DFT results

bare Cu(111) slab, reaction C6H5S* + H2O → PhSH + OH* at a full inhibitor layer of benzenethiol (bound by PhSH → C6H5S* + ½ H2; 5.4 per nm²), 1.48 nm² periodic slab model
functional: RPBE//r2SCAN+rVV10
remark: r2SCAN+rVV10 missed its lab check on layers' densities and losses
TS energy relative to separated reactants: 1.19 eV
adsorbed-product state energy with respect to the isolated reactants: 0.74 eV
overall energy change of reaction from isolated reactants to isolated products: -1.59 eV
desorption energy of the gaseous by-product: -2.33 eV

TiN(111) terminated by a full O overlayer where the next N plane would sit, with one H per three O, reaction O-H* + Hf(MeCp)2Me(OMe) → O-Hf(MeCp)2Me* + MeOH (Hf(MeCp)2Me(OMe) = methoxo(methyl)bis(methylcyclopentadienyl)hafnium), in-plane cell area 1.62 nm², pressure of the gas 10 Pa
functional: transition-state theory on rev-vdW-DF2//r2SCAN+rVV10
remark: this method missed its lab check on sticking probabilities; the saddle may be that of another motion; with estimated vibrations
log10 of the first-order rate constant for reaction of the adsorbed species, in s⁻¹, at 250 °C: -6.1

amorphous Al2O3 surface bearing 7.2 OH groups per nm², reaction O-[C6H12BO2]* + MoO2Cl2 → O-MoO2Cl* + [C6H12BO2]Cl at a full inhibitor layer of pinacolborane (bound by HBpin + H* → BC6H12O2* + H2; 2.7 per nm²), in-plane cell area 1.11 nm², pressure of the gas 10 Pa
functional: transition-state theory on HSE06-D3(BJ)//r2SCAN+rVV10
remark: not checked against measurements; an unconfirmed saddle; one patch of a glass that a learned potential made; the slab has a lower form; with estimated vibrations
Arrhenius activation energy referenced to the adsorbed state at 400 °C: 0.87 eV
log10 of the first-order rate constant for reaction of the adsorbed species, in s⁻¹, at 400 °C: 5.0
base-10 logarithm of the reverse rate coefficient in s⁻¹ at 400 °C: 10.7
log10 of the reaction probability at 400 °C: -7.1

amorphous SiO2 with a methylated surface, used as a model of SiOCH, having 2.8 Si-CH3 and 1.4 OH per square nanometer, N2H4 adsorbed on a full inhibitor layer of acetic acid (bound by AcOH + OH* → C2H3O2* + H2O; 0.7 per nm²), 1.45 nm² periodic slab model
functional: ωB97M-V//r2SCAN+rVV10
remark: r2SCAN+rVV10 missed its lab check on layers' densities and losses; one patch of a glass that a learned potential made; the slab may have a lower form
adsorption energy for molecular (undissociated) adsorption, negative if favourable: -0.48 eV

amorphous HfO2 surface bearing 6.7 OH groups per nm², Hf(NO3)4 adsorbed on a full inhibitor layer of acetic acid (bound by AcOH + OH* → C2H3O2* + H2O; 6.7 per nm²), less one molecule per cell,, 1.19 nm² periodic slab model
functional: rev-vdW-DF2//r2SCAN+rVV10
remark: not checked against measurements; includes a rearrangement of the surface; one patch of a glass that a learned potential made
adsorption energy for molecular (undissociated) adsorption, negative if favourable: -1.36 eV

bare W(110) slab, reaction [C2H6N]* + MoO2Br2 → Br* + [C2H6N]MoO2Br* at a full inhibitor layer of bis(dimethylamino)dimethylsilane (bound by SiMe2(NMe2)2 → SiC4H12N* + C2H6N*; 1.3 per nm²), in-plane cell area 1.48 nm², pressure of the gas 10 Pa
functional: transition-state theory on rev-vdW-DF2//r2SCAN+rVV10
remark: not checked against measurements; with estimated vibrations
log₁₀ of the net reaction rate per surface site (s⁻¹) at 250 °C, side reactions ignored: 4.1
log₁₀ of the net reaction rate per surface site (s⁻¹) at 400 °C, side reactions ignored: 4.1
log₁₀ of the net reaction rate per surface site (s⁻¹) at 550 °C, side reactions ignored: 4.0

Mo(110)-(2×1)-O (0.5 ML, threefold hollow sites), tetrakis(dimethylamido)hafnium adsorbed on a full inhibitor layer of aniline (bound by aniline → C6H6N* + ½ H2; 3.9 per nm²), less one molecule per cell,, in-plane cell area 1.82 nm², pressure of the gas 10 Pa
functional: transition-state theory on optB88-vdW//r2SCAN+rVV10
remark: not checked against measurements; with estimated vibrations
log10 of the equilibrium fractional coverage of the molecular (non-dissociated) precursor state at 250 °C, ignoring its reactions: -5.3

bare Ru(0001) slab, tricarbonyl(trimethylenemethane)ruthenium adsorbed on a full inhibitor layer of (tert-butyl)(dimethylamino)dimethylsilane (bound by SiMe2(tBu)(NMe2) → SiC8H20N* + ½ H2; 1.9 per nm²), less one molecule per cell,, in-plane cell area 1.57 nm², pressure of the gas 10 Pa
functional: transition-state theory on optB88-vdW//r2SCAN+rVV10
remark: not checked against measurements; with estimated vibrations
log10 of the equilibrium fractional coverage of the molecular (non-dissociated) precursor state at 250 °C, ignoring its reactions: 0.0